Q: What does PBE+D4+U give for a sheet of ZnO (+1.5% biaxial strain in its plane)?
A: The calculated VBM–CBM gap is 1.33 eV.

Task: estimate the SevenNet-l3i5 (machine-learned potential) result for ordered Mg0.5Hg0.25Zn0.25O (No. 99) (remark: without LO-TO splitting).
Answer: ω_max(Γ) 542 cm-1

Task: estimate the PBE result for KHg (No. 2) (under biaxial strain of +3% in the (001) plane).
Answer: calculated VBM–CBM gap 0.00 eV
In the lab, unstrained KHg (P-1) shows a band gap of 0 eV (a metal, no gap).

Q: What does PET-OMat-S+D3(BJ) (machine-learned potential) give for ordered In0.5Ga0.5Se0.5Te0.5 (No. 160) (under biaxial strain of +2.4% in the (0001) plane)?
A: The strain-induced change in total energy is 8.393 meV atom⁻¹ and the mean in-plane normal stress in the tension-positive convention is 1.810 GPa.

Task: estimate the SCAN result for AlMoN2 (No. 164) (remark: doubtful: it includes the strain energy of another functional's geometry).
Answer: E_f -0.80 eV per atom

Task: estimate the PBEsol result for an ultrathin sheet of WSe2 (tungsten(IV) selenide).
Answer: E_f -0.47 eV per atom

Task: estimate the PBE result for InGaSb2 (P3m1).
Answer: lowest zone-centre optic mode frequency (negative when imaginary) 32.99 cm-1

Q: What does HSE06@PBE give for GeS2 (germanium disulphide) (No. 122)?
A: The calculated Eg^dir is 3.593 eV.

Task: estimate the PBE+U result for Bi4CoAl7O18 (No. 3).
Answer: lattice parameter a 7.772 Å, b-axis lattice constant 5.772 Å, lattice parameter c 8.223 Å and interaxial angle β in the conventional cell 90.00 deg

Q: What does PBEsol give for wurtzite AlSb (P63mc) (+1.6% biaxial strain in the (0001) plane)?
A: The lowest zone-centre optic mode frequency (negative when imaginary) is 44.50 cm-1.

Q: What does PBEsol give for Li4Co3OF8 (No. 8) (under biaxial strain of -2% in the (100) plane) (remark: doubtful: the gap is so narrow that the bands may be crossed or inverted)?
A: The calculated VBM–CBM gap is 0.12 eV.

Q: What does PBEsol give for Mn2Cu3 (No. 12) (under biaxial strain of +2% in the (001) plane)?
A: The lattice parameter a is 8.691 Å, the b-axis lattice constant is 2.661 Å, the lattice parameter c is 6.271 Å, the mass density is 8.233 g cm⁻³, the mean NN distance is 2.518 Å and the distance from copper to the closest atom in its first coordination shell is 2.505 Å.